Calculated properties

When Ni4AgCuSn2 (space group R-3m) is calculated with DFT-LDA (remark: doubtful: it includes the strain energy of another functional's geometry), the energy of formation is -0.01 eV/atom.
When HfCo6Zn5Ga (space group P-6m2) is calculated with DFT (PBE), the energy of formation is -0.09 eV/atom.
When AuLi2AsSe4 (space group P-42m) is calculated with DFT (r2SCAN) (remark: doubtful: it includes the strain energy of another functional's geometry), the energy of formation is -0.51 eV/atom.
When SrSeS (space group Cc) is calculated with MACE-MPA-0 (machine-learned potential), the energy of formation is -1.33 eV/atom.
We ran DFT (r2SCAN) on CaSrNb2O6 (space group P4/mmm) and found that its energy of formation is -3.08 eV/atom.
When ZrSi5C2Ge4 (space group Cm) is calculated with rSCAN (remark: doubtful: it includes the strain energy of another functional's geometry), the energy of formation is 0.11 eV/atom.
When CsNbSe3 (space group Pm-3m) is calculated with DFT (r2SCAN), the energy of formation is -0.97 eV/atom.
When MgZnV2F10 (space group C2) is calculated with optB88-vdW, the energy of formation is -3.13 eV/atom.
When SrPbZr2O6 (space group P4/mmm) is calculated with DFT-LDA (remark: doubtful: it includes the strain energy of another functional's geometry), the energy of formation is -3.19 eV/atom.
We ran DFT (PBE) on Ba2TiZrO6 (space group P4/mmm) and found that its energy of formation is -3.18 eV/atom.
We ran PET-OMat-S (machine-learned potential) on CGe2Si7 (space group R3m) and found that its energy of formation is 0.21 eV/atom.
We ran MACE-MPA-0 (machine-learned potential) on Sc4GaAlAs6 (space group P3m1) and found that its energy of formation is -0.70 eV/atom.
When Mg8S4Te3Se (space group P3m1) is calculated with DFT (PBE), the energy of formation is -1.15 eV/atom.
When MgSnZnO3 (space group P3m1) is calculated with DFT (PBEsol), the energy of formation is -1.67 eV/atom.
When HfZrNb2O8 (space group Pmm2) is calculated with DFT (PBEsol), the energy of formation is -3.00 eV/atom.
When CoPd3Ni2Si3 (space group P3m1) is calculated with DFT (PBEsol), the energy of formation is -0.30 eV/atom.